First-principles data

compound	space group	method	result
Zr5MoRh4	P4/mmm, no. 123	r2SCAN	average atomic basin volume of zirconium from Bader analysis 13.8 Å³; average atomic basin volume of molybdenum from Bader analysis 21.8 Å³; average atomic basin volume of rhodium from Bader analysis 21.9 Å³
Y3Cu2Ga3	Cmcm, no. 63	r2SCAN	ρλ along the worst axis 35.6 ×10⁻¹⁶ Ω m²
C16H28CuN2O10S4	P-1, no. 2	HSE06	computed direct band gap 1.62 eV
LiAgCoCl6	C2/c	r²SCAN+U	E_f -0.90 eV per atom